Calculated properties

[one-shot HSE06 on r²SCAN+rVV10 orbitals and geometries] free-standing (100) slab of antipolar orthorhombic (Pbca) ZrO2 with 6 cation layers, Miller indices referred to a 10.1 × 5.3 × 5.1 Å cell, under +1.5% biaxial strain, clean surfaces (remark: this method missed its lab check; the k-mesh can miss a band edge): ionisation potential from the bulk valence band maximum averaged over the two faces = 8.62 eV
[r2SCAN meta-GGA] Σ57 (871)[-111] symmetric tilt grain boundary in fcc Rh (remark: a lower structure may exist): shortest Rh-Rh contact = 2.45 Å
[rev-vdW-DF2//r²SCAN+rVV10] (001)-oriented Si with an otherwise Cl-saturated 2×1 surface reconstruction, reaction PCl3(g) → PCl2* + Cl* (dissociative adsorption) at the two atoms of one dimer (bare Si and bare Si), computational cell spanning 2.36 nm^2 (remark: r2SCAN+rVV10 missed its lab check on barriers): E(TS) − E(adsorbed reactants) = -0.05 eV, ΔE‡ relative to separated reactants = -0.84 eV, reverse barrier height = 1.76 eV, maximum cumulative rise in energy from any state to a later one on the reaction profile, net of any dips = 0.00 eV
[RPBE on r²SCAN geometries] Ta (Im-3m), P on Ta's site at the coherent twin boundary on (112), after sliding sideways from the ideal structure (remark: not checked against measurements; the reference site may not be converged): segregation energy at the site closest to the fault plane (negative = bound) = -0.263 eV, segregation energy at the lowest-energy site near the fault (negative = bound) = -0.402 eV
[B2GP-PLYP-D3(BJ)//ωB97X-D3(BJ)] gaseous TaO(OMe), name: methoxooxotantalum (remark: not checked against measurements): vertical ionization energy = 7.18 eV, AIE = 7.09 eV, EA_vert = 0.77 eV, adiabatic EA = 1.06 eV, anion vertical detachment energy = 1.36 eV
[B2GP-PLYP-D3(BJ)//ωB97X-D3(BJ)] gas-phase dissociation Ru(chd)(CO)3 → Ru(CO)3 + chd, chd: 1,3-cyclohexadiene (remark: not checked against measurements): BDE(0 K) = 3.00 eV
[harmonic transition-state theory on rev-vdW-DF2] decomposition of the SiN adsorbate to N and Si adatoms on molybdenum (110) (remark: this method missed its lab check on barriers): log10 of the rate constant of the forward reaction in s⁻¹ at 200 °C = 9.8, log10 of the rate constant of the forward reaction in s⁻¹ at 300 °C = 10.4, log10 of the rate constant of the forward reaction in s⁻¹ at 400 °C = 10.7, base-10 logarithm of the per-site reverse rate constant in s⁻¹ at 300 °C and unit coverages = 6.7
[harmonic transition-state theory on rev-vdW-DF2] dissociation of adsorbed CH3CCHCCH2 into adsorbed CH2CCHCCH2 and H on the Al/Ni-terminated NiAl(110) surface (remark: this method missed its lab check on barriers): log10 of the rate constant of the forward reaction in s⁻¹ at 200 °C = 6.6, log10 of the rate constant of the forward reaction in s⁻¹ at 300 °C = 7.7, log10 of the rate constant of the forward reaction in s⁻¹ at 400 °C = 8.5, base-10 logarithm of the per-site reverse rate constant in s⁻¹ at 300 °C and unit coverages = 8.2
[harmonic transition-state theory on rev-vdW-DF2] *CH2CHCHCHO → *CH2CHCHCO + *H over Ir(211) (remark: this method missed its lab check on barriers): log10 of the rate constant of the forward reaction in s⁻¹ at 200 °C = 6.0, log10 of the rate constant of the forward reaction in s⁻¹ at 300 °C = 7.2, log10 of the rate constant of the forward reaction in s⁻¹ at 400 °C = 8.1, base-10 logarithm of the per-site reverse rate constant in s⁻¹ at 300 °C and unit coverages = 5.6
[r²SCAN+rVV10//rev-vdW-DF2] *CH3CH2CH2 → *CH3CH2CH + *H over Ru(10-15) (remark: not checked against measurements): surface reaction energy ΔE, each adsorbate in its own cell = -0.18 eV
[PBE0-D3(BJ)//ωB97X-D3(BJ)] the gas-phase dissociative ionization e⁻ + InF3(CO) → InF3 + CO⁺ + 2 e⁻ (remark: not checked against measurements): Eth (thermochemical, 0 K) = 14.47 eV
[HSE06-D3(BJ)//r²SCAN+rVV10] α-quartz SiO2(0001) with 9.7 geminal silanols per nm², etch step (*O)2SiF2 + PF5(g) → (*O)SiF3 + *OPF4 (PF5 breaking the Si-O back bond), 1.44 nm² cell: theoretical electronic band gap of the thin slab prior to the step, with surface states included = 7.41 eV, slab HOMO energy vs. vacuum before the reaction step = -9.10 eV, lowest unoccupied level of the slab relative to the vacuum level before reaction = -1.69 eV, theoretical transition-state bandgap of the thin slab with surface states = 7.23 eV, theoretical thin-slab band gap including surface states with the products adsorbed = 7.31 eV
[ωB97X-D3(BJ)] gaseous VO(OH)3, name: trihydroxooxovanadium: distance from the V centre to the nearest ligand O atom = 1.552 Å, max. central atom-ligand distance d(V-O) = 1.767 Å, minimum bond angle θ(O–V–O) = 109 °, max. bond angle O-V-O = 110 °
[DD-r²SCAN] wurtzite AlN (P63mc), C on Al's site, in its lowest form at each charge (remark: not checked against measurements): relaxation volume of the defect with charge -1, electron chemical potential at the VBM = -5.1 Å3, charge-state -1 relaxation volume, Fermi level pinned to the conduction band edge = -12.2 Å3, linear strain dependence of the formation energy under in-plane biaxial tension on (001), defect charge -1, Fermi level pinned at the valence band edge = -20 meV/%, rate of change of the formation energy with uniaxial-stress tensile strain along [100], q = -1, Fermi energy at the valence band edge, lowest value over orientations = -56 meV/%, maximum strain derivative of the defect formation energy over orientations, uniaxial tension along [100], charge state -1, Fermi level at the VBM = 90 meV/%
[r²SCAN ΔSCF on r²SCAN+rVV10 geometries] amorphous Si3N4 with 4.3 F and 4.3 NH per nm², surface N atom (bonded to H and 2 Si; 1.8 Å below the surface's top heavy atom; one of 5 alike) (remark: its lab check passed, but had no case like this; one small patch, and a learned potential made the glass; the surface is metastable, as it has a lower form): N 1s binding energy (referenced to the vacuum level, calibrated to one measured line) = 403.38 eV, N 1s CLS relative to the substrate component = 0.56 eV, initial-state term of ΔEB(N 1s) relative to the substrate line = 0.12 eV, relaxation contribution to the N 1s chemical shift with respect to the substrate peak = 0.44 eV
[RPBE on rescaled r²SCAN geometries] wolfram (Im-3m), freestanding 0.46-nm-thick (111)-oriented thin film, 5 ML, T = 300 K, I ∥ [10-1] (remark: not checked against measurements; very sensitive to the Fermi level): width-normalised Sharvin conductance GSh/W = 1.93 G₀/nm, ballistic Landauer conductance per cross-sectional area G/A = 0.323 ×10¹⁵ S/m², ratio of ballistic conductance per cross-sectional area to that of the bulk = 0.395, electrical conductivity normalized to the bulk value for the same constant relaxation time = 0.132